When BaCuZn2F8 [P-1] is calculated with r2SCAN shifted to the HSE06 gap, the lowest photon energy with direct absorption coefficient α_dir ≥ 1 μm⁻¹ is 4.92 eV, the calculated absorption onset energy minus bandgap is 0.18 eV, the lowest photon energy with direct absorption coefficient α_dir ≥ 10 μm⁻¹ is 8.22 eV, the optical absorption coefficient for vertical transitions at a wavelength of 589 nm is 0.00 per μm and the ideal solar cell efficiency for a 0.5 μm thick absorber with direct absorption only is 0.0 %. We ran r2SCAN+U shifted to the HSE06 gap on orthorhombic MnP4O12 [Pbcn] and found that its lowest photon energy with direct absorption coefficient α_dir ≥ 1 μm⁻¹ is 3.11 eV, its calculated absorption onset energy minus bandgap is 0.01 eV, its lowest photon energy with direct absorption coefficient α_dir ≥ 10 μm⁻¹ is 3.22 eV, its optical absorption coefficient for vertical transitions at a wavelength of 589 nm is 0.00 per μm and its ideal solar cell efficiency for a 0.5 μm thick absorber with direct absorption only is 2.9 %. We ran r2SCAN shifted to the HSE06 gap on orthorhombic ZnTm2BaO5 [Pnma] (remark: 4f levels left out) and found that its lowest photon energy with direct absorption coefficient α_dir ≥ 1 μm⁻¹ is 5.42 eV, its calculated absorption onset energy minus bandgap is 0.69 eV, its lowest photon energy with direct absorption coefficient α_dir ≥ 10 μm⁻¹ is 6.09 eV, its optical absorption coefficient for vertical transitions at a wavelength of 589 nm is 0.00 per μm and its ideal solar cell efficiency for a 0.5 μm thick absorber with direct absorption only is 0.0 %. We ran r2SCAN+rVV10 shifted to the HSE06 gap on C16H16NOP [P21] and found that its lowest photon energy with direct absorption coefficient α_dir ≥ 1 μm⁻¹ is 3.96 eV, its calculated absorption onset energy minus bandgap is 0.00 eV, its lowest photon energy with direct absorption coefficient α_dir ≥ 10 μm⁻¹ is 3.96 eV, its optical absorption coefficient for vertical transitions at a wavelength of 589 nm is 0.00 per μm and its ideal solar cell efficiency for a 0.5 μm thick absorber with direct absorption only is 0.0 %. We ran r2SCAN+rVV10 shifted to the HSE06 gap on ThNI [P4/nmm] and found that its lowest photon energy with direct absorption coefficient α_dir ≥ 1 μm⁻¹ is 4.35 eV, its calculated absorption onset energy minus bandgap is 0.64 eV, its lowest photon energy with direct absorption coefficient α_dir ≥ 10 μm⁻¹ is 4.63 eV, its optical absorption coefficient for vertical transitions at a wavelength of 589 nm is 0.00 per μm and its ideal solar cell efficiency for a 0.5 μm thick absorber with direct absorption only is 0.0 %. When triclinic C13H12AlCl3N2 [P-1] is calculated with r2SCAN+rVV10 shifted to the HSE06 gap, the lowest photon energy with direct absorption coefficient α_dir ≥ 1 μm⁻¹ is 4.01 eV, the calculated absorption onset energy minus bandgap is 0.00 eV, the lowest photon energy with direct absorption coefficient α_dir ≥ 10 μm⁻¹ is 4.08 eV, the optical absorption coefficient for vertical transitions at a wavelength of 589 nm is 0.00 per μm and the ideal solar cell efficiency for a 0.5 μm thick absorber with direct absorption only is 0.0 %. When rhombohedral ScLi2RbCl6 [R-3] is calculated with r2SCAN+rVV10 shifted to the HSE06 gap, the lowest photon energy with direct absorption coefficient α_dir ≥ 1 μm⁻¹ is 5.79 eV, the calculated absorption onset energy minus bandgap is 0.10 eV, the lowest photon energy with direct absorption coefficient α_dir ≥ 10 μm⁻¹ is 5.86 eV, the optical absorption coefficient for vertical transitions at a wavelength of 589 nm is 0.00 per μm and the ideal solar cell efficiency for a 0.5 μm thick absorber with direct absorption only is 0.0 %. When monoclinic ScAgRbBr5 [C2/c] is calculated with r2SCAN+rVV10 shifted to the HSE06 gap, the lowest photon energy with direct absorption coefficient α_dir ≥ 1 μm⁻¹ is 3.76 eV, the calculated absorption onset energy minus bandgap is 0.26 eV, the lowest photon energy with direct absorption coefficient α_dir ≥ 10 μm⁻¹ is 3.99 eV, the optical absorption coefficient for vertical transitions at a wavelength of 589 nm is 0.00 per μm and the ideal solar cell efficiency for a 0.5 μm thick absorber with direct absorption only is 0.6 %.